Calculated properties

compound, symmetry, method, volume per atom [Å3/atom]
trigonal Fr2LiCrCl6, "P-3m1, no. 164", r2SCAN+U+rVV10, 27.1
cubic ZnAl5S8, "F-43m, no. 216", r²SCAN, 18.0
trigonal Cu6Br5Cl, "P3m1, no. 156", r2SCAN+rVV10, 21.1
orthorhombic Ce2SeS2, "Immm, no. 71", r2SCAN+rVV10, 31.7
monoclinic V8C2N, "C2/m, no. 12", r²SCAN, 11.3
tetragonal Zr2ZnSb3, "P-4m2, no. 115", r²SCAN, 22.6
tetragonal Ba2LaBiO6, "I4/m, no. 87", r²SCAN, 17.0
rhombohedral TiVS3, "R-3, no. 148", r²SCAN, 17.7
monoclinic Pa2SeBr8, "C2/m, no. 12", r2SCAN+rVV10, 39.9
tetragonal Sc5PtAg4, "P4/mmm, no. 123", r²SCAN, 19.4
rhombohedral CaLa4Mg2, "R-3m, no. 166", r²SCAN, 34.8
monoclinic Ti2Mo4Ge3C3, "C2/c, no. 15", r²SCAN, 13.2
cubic Cs2NaNdBr6, "Fm-3m, no. 225", r2SCAN+rVV10, 36.8
monoclinic La2AlCrO6, "C2/m, no. 12", r2SCAN+U, 11.3
hexagonal Y2CuGa2Ge, "P-6m2, no. 187", r²SCAN, 20.2
tetragonal Nb4AgAu5, "P4/mmm, no. 123", r²SCAN, 17.4
cubic Fe6Sn23, "Fm-3m, no. 225", r²SCAN, 23.0
monoclinic Ta4CSe5, "C2/m, no. 12", r²SCAN, 19.4
orthorhombic Sc6Ag5In, "Cmmm, no. 65", r²SCAN, 20.4
hexagonal HfCr3Ge2, "P6_3/mmc, no. 194", r²SCAN, 15.4
monoclinic Pt8Al2Ge, "C2/m, no. 12", r²SCAN, 15.4
monoclinic Hf2TaNbC4, "P2/m, no. 10", r²SCAN, 11.8
rhombohedral Sr2BiScO6, "R-3, no. 148", r²SCAN, 13.8
monoclinic Ta2SeS2, "P2_1/m, no. 11", r²SCAN, 18.9